Computed values

hydroxylated α-cristobalite SiO2(101) (single silanols, 4.9 OH/nm²), surface O atom (bonded to Si, and to Hf of the adsorbate; 0.2 Å above the adsorbate-free surface's top heavy atom) beside reacted Hf(NEt2)4 (turned into C16H41HfN4 (with H from the slab, on O)), coverage 0.61 per nm²
functional: r2SCAN on r2SCAN+rVV10 geometries
remark: other products may be lower
ground-state partial charge on O from Bader analysis: -1.53 e
Bader charge on O in the core-hole state, including the charge of the hole: -0.86 e